Sr2CuZn2Sb3 (P63/mmc), neutral Cu-on-Zn antisite, 48-atom cell, from the pure elements by PBEsol (remark: doubtful) → energy of formation 0.4 eV
Pb2CdSe2Te (Immm), neutral missing Te atom, relative to the pure elements, supercell of 30 atoms by SG4 (remark: doubtful: it includes the strain energy of another functional's geometry) → energy of formation 2.0 eV
Rb2TeBr4I2 (I4/m), neutral missing Te atom, relative to the pure elements, supercell of 36 atoms by LDA (remark: doubtful: it includes the strain energy of another functional's geometry) → energy of formation 2.2 eV
SrCa3Ag4 (Pmm2), neutral Ag vacancy (next to 2 Ag, 5 Ca and 2 Sr), 32-atom cell, from the pure elements by PBEsol → energy of formation 0.8 eV